First-principles data

[DFT-r2SCAN] VAl4O7 [Cmcm, #63], Ti replacing vanadium (Ti_V), 1-in-4 replacement: energy of substitution = -0.4 eV
[DFT-r2SCAN] Ta3Si [P1], Sc substituting for Ta (4-fold site), 1 in 24: energy of substitution = 0.1 eV
[DFT-r2SCAN] CdHgTe2 [I-42d, #122], Pb replacing Cd (Pb_Cd), 1-in-8 replacement (remark: doubtful): energy of substitution = 0.8 eV
[SOGGA] β-indium monoselenide, W replacing In (W_In), 1-in-16 replacement (remark: doubtful: it includes the strain energy of another functional's geometry): energy of substitution = 3.9 eV
[MACE-MPA-0 (machine-learned potential)] Hf6PtGe2 [P31m], Ag substituting for Pt, 1 in 6: energy of substitution = 3.0 eV
[DFT-PBEsol] TiIr2Al8 [Immm, #71], Ru replacing Ir (Ru_Ir), 1-in-6 replacement: energy of substitution = 0.8 eV
[SevenNet-0 (machine-learned potential)] Ba5Al5Si [P-6m2, #187], Sr replacing Ba (Sr_Ba) (5-fold site), 1-in-15 replacement: energy of substitution = 0.1 eV
[DFT-PBEsol] MgPd9Cu2 [P4/mmm], Ag substituting for Cu, 1 in 8: energy of substitution = 0.2 eV
[DFT-r2SCAN] Mg2Co2Ge [C2/m, #12], As replacing Ge (As_Ge), 1-in-6 replacement (remark: doubtful): energy of substitution = -0.5 eV
[DFT-PBEsol] Ba2Cu3O5 [C2/m], Cr substituting for Cu (4-fold site), 1 in 15: energy of substitution = -1.9 eV
[PET-OMat-S (machine-learned potential)] beta-Mn3Al9Si, Mo replacing Mn (Mo_Mn), 1-in-6 replacement: energy of substitution = 0.6 eV
[DFT-HSE06] L12 Pt3Sn [Pm-3m, #221], Cu replacing Sn (Cu_Sn), 1-in-8 replacement: energy of substitution = 1.7 eV
[MACE-MPA-0 (machine-learned potential)] Li2HgSnTe4 [I-42m], Au substituting for Hg, 1 in 4: energy of substitution = 0.5 eV
[SevenNet-l3i5 (machine-learned potential)] Ca2RhPt3Si4 [C222, #21], Sc replacing Ca (Sc_Ca), 1-in-6 replacement: energy of substitution = -0.1 eV
[vdW-DF3-opt1] Hg3ZnS2Se2 [Pmm2, #25], As replacing Se (As_Se), 1-in-8 replacement: energy of substitution = 1.3 eV
[optB88-vdW] ScPt9Sn2 [P4/mmm, #123], Ge replacing Sn (Ge_Sn), 1-in-4 replacement (remark: doubtful: it includes the strain energy of another functional's geometry): energy of substitution = 0.2 eV
[DFT-PBEsol] rock-salt ZrC [Fm-3m], Pb substituting for Zr, 1 in 16: energy of substitution = 7.7 eV
[PET-OMat-S (machine-learned potential)] MgYCu2 [Fm-3m], Sc substituting for Y, 1 in 8: energy of substitution = 0.0 eV
[TM] L12 titanium trialuminide [Pm-3m, #221], Pb replacing Al (Pb_Al), 1-in-24 replacement (remark: doubtful: it includes the strain energy of another functional's geometry): energy of substitution = 2.0 eV
[DFT-PBEsol] Ti3NbMoAl3 [P4mm, #99], Ge replacing Al (Ge_Al) (next to 4 Al, 4 Nb and 4 Ti), 1-in-12 replacement: energy of substitution = -0.7 eV
[DFT-HSE06] YRh3Cu2 [P6/mmm, #191], La replacing Y (La_Y), 1-in-6 replacement: energy of substitution = -0.2 eV
[BEEF-vdW] HgGeSb2 [I-42d, #122], Si replacing Ge (Si_Ge), 1-in-10 replacement: energy of substitution = 0.2 eV
[DFT-r2SCAN] Pb6CdTe7 [I4/mmm, #139], Ag replacing Pb (Ag_Pb) (site 2 of 3), 1-in-12 replacement: energy of substitution = 1.6 eV
[SevenNet-l3i5 (machine-learned potential)] Pd2CuSn [P4/mmm, #123], Bi replacing Sn (Bi_Sn), 1-in-8 replacement: energy of substitution = 0.8 eV